Computed values

Within r2SCAN meta-GGA, the O atom (of those within 4 Å) whose 1s level changes most at an O vacancy (charge +2) in InGaZnO4 (amorphous, low density, 5.24 g/cm³) (remark: such values missed their lab check; a learned potential made the glass; some sites aren't minima in HSE06; most sites include a lasting rearrangement of the glass) is found to have a mean magnitude of the ¹⁷O quadrupolar coupling constant C_Q over 35 sites of 4.47 MHz, a minimum magnitude of the ¹⁷O quadrupolar coupling constant C_Q over 35 sites of 1.90 MHz, a ¹⁷O NMR quadrupolar coupling magnitude abs(C_Q), highest of 35 sites of 7.07 MHz, a 1σ scatter of absolute ¹⁷O C_Q values over 35 sites of 1.49 MHz and a ¹⁷O C_Q magnitude (mean of the 3 sites with 2 In and 1 Ga neighbors) of 5.12 MHz. The O atom (of those within 4 Å) whose 1s level changes most at an O vacancy holding one H (charge +1) in In-Ga-Zn oxide (amorphous, 2:1:1 metal atomic ratio) was studied in r2SCAN meta-GGA (remark: such values missed their lab check; a learned potential made the glass; some sites include a lasting rearrangement of the glass), where its mean magnitude of the ¹⁷O quadrupolar coupling constant C_Q over 24 sites equals 3.02 MHz, its minimum magnitude of the ¹⁷O quadrupolar coupling constant C_Q over 24 sites equals 0.62 MHz, its ¹⁷O NMR quadrupolar coupling magnitude abs(C_Q), highest of 24 sites equals 6.12 MHz and its 1σ scatter of absolute ¹⁷O C_Q values over 24 sites equals 1.36 MHz. A hydroxyl's O at interstitial H (charge +1) in In-Ga-Zn oxide (amorphous, 4:2:3 metal atomic ratio) was studied in LAK on r²SCAN geometries (remark: such values missed their lab check; a learned potential made the glass; some sites aren't minima in HSE06; some sites include a lasting rearrangement of the glass), where its mean magnitude of the ¹⁷O quadrupolar coupling constant C_Q over 24 sites equals 5.47 MHz, its minimum magnitude of the ¹⁷O quadrupolar coupling constant C_Q over 24 sites equals 3.60 MHz, its ¹⁷O NMR quadrupolar coupling magnitude abs(C_Q), highest of 24 sites equals 7.01 MHz, its 1σ scatter of absolute ¹⁷O C_Q values over 24 sites equals 1.05 MHz and its ¹⁷O NQCC magnitude abs(C_Q), averaged over the 4 sites where it is bonded to 3 In equals 6.14 MHz. Within r2SCAN meta-GGA, the O atom (of those within 4 Å) whose 1s level changes most at an O vacancy holding one H (charge +1) in In-Ga-Zn oxide (amorphous, 1:1:2 metal atomic ratio) (remark: such values missed their lab check; a learned potential made the glass; some sites include a lasting rearrangement of the glass) is found to have a mean magnitude of the ¹⁷O quadrupolar coupling constant C_Q over 24 sites of 3.62 MHz, a minimum magnitude of the ¹⁷O quadrupolar coupling constant C_Q over 24 sites of 1.75 MHz, a ¹⁷O NMR quadrupolar coupling magnitude abs(C_Q), highest of 24 sites of 5.98 MHz, a 1σ scatter of absolute ¹⁷O C_Q values over 24 sites of 1.33 MHz, a ¹⁷O C_Q magnitude (mean of the 3 sites with 1 Ga and 2 Zn neighbors) of 4.57 MHz and a ¹⁷O C_Q magnitude (mean of the 3 sites with 1 Ga and 3 Zn neighbors) of 3.07 MHz. Within r2SCAN meta-GGA, the O atom (of those within 4 Å) whose 1s level changes most at an O vacancy holding two H (charge 0) in In-Ga-Zn oxide (amorphous, 1:3:6 metal atomic ratio) (remark: such values missed their lab check; a learned potential made the glass; some sites include a lasting rearrangement of the glass) is found to have a mean magnitude of the ¹⁷O quadrupolar coupling constant C_Q over 8 sites of 4.04 MHz, a minimum magnitude of the ¹⁷O quadrupolar coupling constant C_Q over 8 sites of 2.48 MHz, a ¹⁷O NMR quadrupolar coupling magnitude abs(C_Q), highest of 8 sites of 5.93 MHz and a 1σ scatter of absolute ¹⁷O C_Q values over 8 sites of 1.25 MHz. The O atom (of those within 4 Å) whose 1s level changes most at an O vacancy holding two H (charge 0) in amorphous Ga2O3 was studied in r2SCAN meta-GGA (remark: such values missed their lab check; a learned potential made the glass), where its mean magnitude of the ¹⁷O quadrupolar coupling constant C_Q over 8 sites equals 5.67 MHz, its minimum magnitude of the ¹⁷O quadrupolar coupling constant C_Q over 8 sites equals 4.47 MHz, its ¹⁷O NMR quadrupolar coupling magnitude abs(C_Q), highest of 8 sites equals 6.61 MHz and its 1σ scatter of absolute ¹⁷O C_Q values over 8 sites equals 0.70 MHz. A hydroxyl's O at interstitial H (charge +1) in In-Ga-Zn oxide (amorphous, 4:1:1 metal atomic ratio) was studied in HSE06 on r²SCAN geometries (remark: such values missed their lab check; a learned potential made the glass; some sites aren't minima in HSE06; some sites include a lasting rearrangement of the glass), where its mean magnitude of the ¹⁷O quadrupolar coupling constant C_Q over 30 sites equals 5.00 MHz, its minimum magnitude of the ¹⁷O quadrupolar coupling constant C_Q over 30 sites equals 2.89 MHz, its ¹⁷O NMR quadrupolar coupling magnitude abs(C_Q), highest of 30 sites equals 6.75 MHz, its 1σ scatter of absolute ¹⁷O C_Q values over 30 sites equals 1.02 MHz, its ¹⁷O NQCC magnitude abs(C_Q), averaged over the 4 sites where it is bonded to 2 In equals 5.37 MHz and its ¹⁷O C_Q magnitude (mean of the 4 sites with 2 In and 1 Ga neighbors) equals 5.16 MHz. The O atom (of those within 4 Å) whose 1s level changes most at an O vacancy holding two H (charge 0) in In-Ga-Zn oxide (amorphous, 3:2:1 metal atomic ratio) was studied in HSE06 on r²SCAN geometries (remark: such values missed their lab check; a learned potential made the glass; some sites include a lasting rearrangement of the glass), where its mean magnitude of the ¹⁷O quadrupolar coupling constant C_Q over 8 sites equals 3.16 MHz, its minimum magnitude of the ¹⁷O quadrupolar coupling constant C_Q over 8 sites equals 1.12 MHz, its ¹⁷O NMR quadrupolar coupling magnitude abs(C_Q), highest of 8 sites equals 4.99 MHz and its 1σ scatter of absolute ¹⁷O C_Q values over 8 sites equals 1.54 MHz. The O atom (of those within 4 Å) whose 1s level changes most at an O vacancy (charge 0) in In-Ga-Zn oxide (amorphous, 1:4:1 metal atomic ratio) was studied in LAK on r²SCAN geometries (remark: such values missed their lab check; a learned potential made the glass; some sites may ionize in a larger cell; some sites include a lasting rearrangement of the glass), where its mean magnitude of the ¹⁷O quadrupolar coupling constant C_Q over 32 sites equals 4.22 MHz, its minimum magnitude of the ¹⁷O quadrupolar coupling constant C_Q over 32 sites equals 0.85 MHz, its ¹⁷O NMR quadrupolar coupling magnitude abs(C_Q), highest of 32 sites equals 6.75 MHz, its 1σ scatter of absolute ¹⁷O C_Q values over 32 sites equals 1.35 MHz, its ¹⁷O NQCC magnitude abs(C_Q), averaged over the 8 sites where it is bonded to 3 Ga equals 4.76 MHz and its ¹⁷O C_Q magnitude (mean of the 8 sites with 1 In and 2 Ga neighbors) equals 4.75 MHz.